Simulation summary

According to DD-RSH-CAM, γ-CsPbI3 (Pnma) (-0.5% biaxial strain in the (001) plane) has a calculated bandgap of 3.81 eV.
At the hybrid DFT (HSE06) level, low quartz (SiO2) shows a calculated bandgap of 7.70 eV. In experiments on it, the band gap is 8.9 eV (α-quartz).
According to DFT-LDA, ordered Zn0.5Cd0.5SnPAs (#5) (+1% [001] uniaxial strain) has a calculated bandgap of 0.00 eV.
At the hybrid DFT (HSE06) level, chalcopyrite CuGaSe2 (I-42d) (-0.5% biaxial strain in the (100) plane) shows a calculated bandgap of 1.37 eV. As measured, unstrained CuGaSe2 (chalcopyrite, I-42d) has a band gap of 1.68 eV.
At the HSE06+D3(BJ) level, As2S3 (#31) shows a calculated bandgap of 2.80 eV. Measurements on As2S3 (amorphous) find an optical gap of 2.34 eV (optical absorption).
According to HSE12, NiPdAg3 (#10) (P = 8 GPa) (remark: doubtful: the cell isn't fully relaxed) has a calculated bandgap of 0.00 eV.
At the hybrid DFT (HSE06) level, ordered LiIn0.5Al0.5S2 (#82) shows a calculated bandgap of 4.07 eV.
At the DFT (PBEsol) level, AlFe4VGe2 (#166) (remark: doubtful: the gap is so narrow that the bands may be crossed or inverted) shows a calculated bandgap of 0.03 eV.